| Compound | Case | Method | Remark | Result |
|---|---|---|---|---|
| elementary step *SiH₃Cl → *SiH₂Cl + *H on the Ni/Si-terminated (010) facet of NiSi in the cell setting with b < a < c | - | harmonic transition-state theory on optB88-vdW//rev-vdW-DF2 | the same calculation in rev-vdW-DF2 missed its lab check on barriers | log10 of the forward rate constant in s⁻¹ (200 °C) 12.2; log10 of the forward rate constant in s⁻¹ (300 °C) 12.4; log10 of the forward rate constant in s⁻¹ (400 °C) 12.6; log10 of the backward rate constant in s⁻¹ (300 °C, per site at unit coverages) 7.2; log10 of the reaction probability per collision from the gas (300 °C) 0.0 |
| CH₃C(CH)(CH₃)NH₂* + O* → CH₃C(C)(CH₃)NH₂* + OH* on Mo(110) | - | harmonic transition-state theory on optB88-vdW//rev-vdW-DF2 | the same calculation in rev-vdW-DF2 missed its lab check on barriers | log10 of the forward rate constant in s⁻¹ (200 °C, per site at unit coverages) -0.1; log10 of the forward rate constant in s⁻¹ (300 °C, per site at unit coverages) 2.2; log10 of the forward rate constant in s⁻¹ (400 °C, per site at unit coverages) 3.9; log10 of the backward rate constant in s⁻¹ (300 °C, per site at unit coverages) 7.6 |
| reaction Mo((CH3)3CN)2(N(CH3)2)(NH)* → Mo((CH3)3CN)2(N(CH3)2)* + NH* on Mo/N-terminated β-Mo2N(001) | - | harmonic transition-state theory on r²SCAN+rVV10//rev-vdW-DF2 | the same calculation in rev-vdW-DF2 missed its lab check on barriers; the program warned about an electronic state | log10 of the forward rate constant in s⁻¹ (200 °C) 0.4; log10 of the forward rate constant in s⁻¹ (300 °C) 2.6; log10 of the forward rate constant in s⁻¹ (400 °C) 4.1; log10 of the backward rate constant in s⁻¹ (300 °C, per site at unit coverages) 4.0 |
| the reaction CpH* → (Cp)* + H* on Al/Ir-terminated IrAl(110) | - | harmonic transition-state theory on optB88-vdW//rev-vdW-DF2 | the same calculation in rev-vdW-DF2 missed its lab check on barriers | log10 of the forward rate constant in s⁻¹ (200 °C) 3.2; log10 of the forward rate constant in s⁻¹ (300 °C) 5.0; log10 of the forward rate constant in s⁻¹ (400 °C) 6.2; log10 of the backward rate constant in s⁻¹ (300 °C, per site at unit coverages) 3.8; log10 of the reaction probability per collision from the gas (300 °C) 0.0 |
| decomposition of surface-bound CH₃C(O)CHC(CH₂)O to surface-bound CH₂C(O)CHC(CH₂)O and hydrogen adatom on Ru(0001) | - | harmonic transition-state theory on optB88-vdW//rev-vdW-DF2 | the same calculation in rev-vdW-DF2 missed its lab check on barriers | log10 of the forward rate constant in s⁻¹ (200 °C) 11.0; log10 of the forward rate constant in s⁻¹ (300 °C) 11.3; log10 of the forward rate constant in s⁻¹ (400 °C) 11.5; log10 of the backward rate constant in s⁻¹ (300 °C, per site at unit coverages) 6.5 |
| reaction SiF* → F* + Si* on Si/Ti-terminated Ti5Si3(0001) | - | harmonic transition-state theory on optB88-vdW//rev-vdW-DF2 | the same calculation in rev-vdW-DF2 missed its lab check on barriers; the program warned about an electronic state | log10 of the forward rate constant in s⁻¹ (200 °C) 11.3; log10 of the forward rate constant in s⁻¹ (300 °C) 11.5; log10 of the forward rate constant in s⁻¹ (400 °C) 11.6; log10 of the backward rate constant in s⁻¹ (300 °C, per site at unit coverages) 1.1 |
| surface reaction C₂H₄(ads) → CH₂CH(ads) + H(ads) on Al/Sc-terminated Al₃Sc(111) initially covered with 13.8 N adatoms per nm² | periodic surface cell of 1.16 square nanometres | harmonic transition-state theory on RPBE//rev-vdW-DF2 | the surface itself rearranges; the layer rearranges into a lower form than its reference; the layer has a lower arrangement that the search missed; the barrier may be too high, as the path starts above the reactants' lowest state; counts from the reactant's rearranged layer; the top may be too high, as its layer is in a higher form than the reactant's; the layer is metastable | log10 of the forward rate constant in s⁻¹ (200 °C) -10.2; log10 of the forward rate constant in s⁻¹ (300 °C) -6.2; log10 of the forward rate constant in s⁻¹ (400 °C) -3.3 |
| the reaction CH3NCHO* + O* → CH3NCO* + OH* on Cu(111) | - | harmonic transition-state theory on RPBE//rev-vdW-DF2 | - | log10 of the forward rate constant in s⁻¹ (200 °C, per site at unit coverages) -4.5; log10 of the forward rate constant in s⁻¹ (300 °C, per site at unit coverages) -1.3; log10 of the forward rate constant in s⁻¹ (400 °C, per site at unit coverages) 0.9; log10 of the backward rate constant in s⁻¹ (300 °C, per site at unit coverages) 0.6 |